- In2S3 monolayer (α-In2Se3 prototype), under -4% biaxial strain, homogeneous polarization switching with fixed lattice constants: HSE06 on r2SCAN+rVV10 geometries (remark: not checked against measurements; not at this method's own saddle) switching barrier 11.76 meV per 5-atom cell
- monolayer of In2Se3 based on the α-In2Se3 structure, under +2% biaxial strain, homogeneous polarization switching with fixed lattice constants: LDA (remark: not checked against measurements) switching barrier 57.33 meV per 5-atom cell
- Ga2S3 monolayer (α-In2Se3 prototype), under -1% biaxial strain, homogeneous polarization switching with fixed lattice constants: LDA (remark: not checked against measurements) switching barrier 112.32 meV per 5-atom cell
- Ga2Se3 monolayer (α-In2Se3 prototype), uniform polarization reversal at fixed lattice: r2SCAN+rVV10 (remark: not checked against measurements) switching barrier 42.11 meV per 5-atom cell